Calculations on Li₂TiV₃O₈ (space group R3̄m) with r²SCAN+U yield a solar-weighted absorptance of an optically thick sample of 83 %, a visible light transmission (VLT) through a 10 nm film of 88 %, a width of the hyperbolic region of 0.00 eV and an absorptive part ε2 of the interband dielectric function averaged from 800 to 2500 nm of 3.9.

With DFT (r2SCAN), we obtain for NpZn3P3 (space group P63/mmc) a solar-weighted absorptance of an optically thick sample of 64 %, a visible light transmission (VLT) through a 10 nm film of 46 %, a width of the hyperbolic region of 0.00 eV and an absorptive part ε2 of the interband dielectric function averaged from 800 to 2500 nm of 7.6.

With DFT (r2SCAN), we obtain for AgZn₂GaSe₄ (space group Pm) a solar-weighted absorptance of an optically thick sample of 77 %, a visible light transmission (VLT) through a 10 nm film of 77 %, a width of the hyperbolic region of 0.00 eV and an absorptive part ε2 of the interband dielectric function averaged from 800 to 2500 nm of 0.74.

Calculations on CaGaTeO₅ (space group C2/c) with DFT (r2SCAN) yield a solar-weighted absorptance of an optically thick sample of 79 %, a visible light transmission (VLT) through a 10 nm film of 97 %, a width of the hyperbolic region of 1.05 eV and an absorptive part ε2 of the interband dielectric function averaged from 800 to 2500 nm of 1.1.

With DFT (r2SCAN), we obtain for CaAgP (space group P6̄2m) a solar-weighted absorptance of an optically thick sample of 62 %, a visible light transmission (VLT) through a 10 nm film of 38 %, a width of the hyperbolic region of 0.00 eV and an absorptive part ε2 of the interband dielectric function averaged from 800 to 2500 nm of 1.7.

With r²SCAN+rVV10, we obtain for La₃AsP₂ (space group I4/mmm) a solar-weighted absorptance of an optically thick sample of 66 %, a visible light transmission (VLT) through a 10 nm film of 48 %, a width of the hyperbolic region of 0.00 eV and an absorptive part ε2 of the interband dielectric function averaged from 800 to 2500 nm of 9.3.

With r²SCAN+U, we obtain for CoO₂ (space group Pbcn) a solar-weighted absorptance of an optically thick sample of 64 %, a visible light transmission (VLT) through a 10 nm film of 54 %, a width of the hyperbolic region of 0.00 eV and an absorptive part ε2 of the interband dielectric function averaged from 800 to 2500 nm of 13.

Calculations on LiPb2SbS4 (space group Imma) with DFT (r2SCAN) yield a solar-weighted absorptance of an optically thick sample of 55 %, a visible light transmission (VLT) through a 10 nm film of 22 %, a width of the hyperbolic region of 0.00 eV and an absorptive part ε2 of the interband dielectric function averaged from 800 to 2500 nm of 6.3.

With r²SCAN+rVV10, we obtain for GaSnBiTe (space group R3m) a solar-weighted absorptance of an optically thick sample of 60 %, a visible light transmission (VLT) through a 10 nm film of 29 %, a width of the hyperbolic region of 0.00 eV and an absorptive part ε2 of the interband dielectric function averaged from 800 to 2500 nm of 2.0.

With r²SCAN+rVV10, we obtain for CsTl2Bi (space group Pmmn) a solar-weighted absorptance of an optically thick sample of 51 %, a visible light transmission (VLT) through a 10 nm film of 28 %, a width of the hyperbolic region of 0.00 eV and an absorptive part ε2 of the interband dielectric function averaged from 800 to 2500 nm of 16.

With DFT (r2SCAN), we obtain for Li₄Sr₂PbSn (space group Pmm2) a solar-weighted absorptance of an optically thick sample of 53 %, a visible light transmission (VLT) through a 10 nm film of 21 %, a width of the hyperbolic region of 0.00 eV and an absorptive part ε2 of the interband dielectric function averaged from 800 to 2500 nm of 2.7.

With DFT (r2SCAN), we obtain for TaCoCuAl (space group F4̄3m) a solar-weighted absorptance of an optically thick sample of 44 %, a visible light transmission (VLT) through a 10 nm film of 20 % and an absorptive part ε2 of the interband dielectric function averaged from 800 to 2500 nm of 37.